Computed values

Q: What does r2SCAN+rVV10 give for Ca5As4 in #64?
A: The electrons per atom (filled shells, As 4s) is 1.8, the band centre from the valence band top (filled shells, As 4s) is -10.09 eV, the electrons per atom (filled shells, As 4p) is 4.7 and the band centre from the valence band top (filled shells, As 4p) is -2.04 eV.

Task: estimate the r2SCAN+rVV10 result for Cs3AlBi2 in #72.
Answer: electrons per atom (filled shells, Cs 5p) 6.0, band centre from the valence band top (filled shells, Cs 5p) -9.92 eV, electrons per atom (filled shells, Al 3p) 1.9, electrons per atom (filled shells, Bi 6s) 1.7, band centre from the valence band top (filled shells, Bi 6s) -10.01 eV and electrons per atom (filled shells, Bi 6p) 4.2

Task: estimate the DFT (r2SCAN) result for La6NiZn5 in #71.
Answer: electrons per atom (filled shells, Zn 3d) 9.9 and band centre from the Fermi level (filled shells, Zn 3d) -7.21 eV

Q: What does DFT (r2SCAN) give for Mg4Pd3Au2 in #12?
A: The electrons per atom (filled shells, Pd 4d) is 9.6, the band centre from the Fermi level (filled shells, Pd 4d) is -2.78 eV, the electrons per atom (filled shells, Au 5d) is 9.8 and the band centre from the Fermi level (filled shells, Au 5d) is -5.11 eV.

Task: estimate the DFT (r2SCAN) result for Mn6AlSi in #123.
Answer: electrons per atom (filled shells, Mn 3d) 5.7, band centre from the Fermi level (filled shells, Mn 3d) -2.79 eV, electrons per atom (filled shells, Al 3p) 2.7, band centre from the Fermi level (filled shells, Al 3p) -3.52 eV, electrons per atom (filled shells, Si 3p) 3.4 and band centre from the Fermi level (filled shells, Si 3p) -4.07 eV

Task: estimate the r2SCAN+rVV10 result for C14H10F4I2N6 in #14.
Answer: electrons per atom (filled shells, C 2p) 2.5, band centre from the valence band top (filled shells, C 2p) -5.74 eV, electrons per atom (filled shells, H 1s) 0.6, band centre from the valence band top (filled shells, H 1s) -6.78 eV, electrons per atom (filled shells, N 2p) 3.8 and band centre from the valence band top (filled shells, N 2p) -4.71 eV

Task: estimate the DFT (r2SCAN) result for La2GeO4Se in #57.
Answer: electrons per atom (filled shells, Ge 4p) 1.0, band centre from the valence band top (filled shells, Ge 4p) -6.05 eV, electrons per atom (filled shells, O 2p) 4.9, band centre from the valence band top (filled shells, O 2p) -4.40 eV, electrons per atom (filled shells, Se 4p) 4.7 and band centre from the valence band top (filled shells, Se 4p) -1.31 eV

Q: What does DFT (r2SCAN) give for La3ZnAl2 in P4/mmm?
A: The electrons per atom (filled shells, Al 3p) is 1.9 and the band centre from the Fermi level (filled shells, Al 3p) is -1.36 eV.

Q: What does r2SCAN+rVV10 give for C12H12N4S2 in #14?
A: The electrons per atom (filled shells, C 2p) is 2.7, the band centre from the valence band top (filled shells, C 2p) is -5.32 eV, the electrons per atom (filled shells, H 1s) is 0.7, the band centre from the valence band top (filled shells, H 1s) is -6.01 eV, the electrons per atom (filled shells, N 2p) is 3.6 and the band centre from the valence band top (filled shells, N 2p) is -4.00 eV.

Task: estimate the r2SCAN+rVV10 result for Sr8SbP4 in #12.
Answer: electrons per atom (filled shells, Sb 5s) 1.8, band centre from the Fermi level (filled shells, Sb 5s) -8.54 eV, electrons per atom (filled shells, Sb 5p) 4.9, band centre from the Fermi level (filled shells, Sb 5p) -1.61 eV, electrons per atom (filled shells, P 3p) 5.0 and band centre from the Fermi level (filled shells, P 3p) -1.77 eV

Task: estimate the DFT (r2SCAN) result for MgFeRh2 in #225.
Answer: electrons per atom (filled shells, Fe 3d) 6.4, band centre from the Fermi level (filled shells, Fe 3d) -3.45 eV, electrons per atom (filled shells, Rh 4d) 8.6 and band centre from the Fermi level (filled shells, Rh 4d) -2.22 eV

Q: What does r2SCAN+rVV10 give for KScGeS4 in #11?
A: The electrons per atom (filled shells, K 3p) is 6.0, the band centre from the valence band top (filled shells, K 3p) is -13.28 eV, the electrons per atom (filled shells, Sc 3d) is 1.5, the electrons per atom (filled shells, Ge 4s) is 1.1, the band centre from the valence band top (filled shells, Ge 4s) is -10.29 eV and the electrons per atom (filled shells, Ge 4p) is 2.2.

Q: What does DFT (r2SCAN) give for MnRhGa2 in #123?
A: The electrons per atom (filled shells, Ga 4p) is 2.2 and the band centre from the Fermi level (filled shells, Ga 4p) is -4.25 eV.

Task: estimate the r2SCAN+rVV10 result for Tl3La3ZrS8 in #166.
Answer: electrons per atom (filled shells, Zr 4d) 2.5, electrons per atom (filled shells, S 3p) 4.7 and band centre from the valence band top (filled shells, S 3p) -2.18 eV

Q: What does DFT (r2SCAN) give for Pd6AlGe in P4/mmm?
A: The electrons per atom (filled shells, Pd 4d) is 9.3, the band centre from the Fermi level (filled shells, Pd 4d) is -2.82 eV, the electrons per atom (filled shells, Al 3p) is 1.9, the band centre from the Fermi level (filled shells, Al 3p) is -3.90 eV, the electrons per atom (filled shells, Ge 4s) is 1.5 and the band centre from the Fermi level (filled shells, Ge 4s) is -8.29 eV.

Q: What does DFT (r2SCAN) give for TlAgO(SeO4) in #15?
A: The electrons per atom (filled shells, Se 4p) is 1.4, the band centre from the valence band top (filled shells, Se 4p) is -6.31 eV, the electrons per atom (filled shells, O 2p) is 4.9 and the band centre from the valence band top (filled shells, O 2p) is -3.23 eV.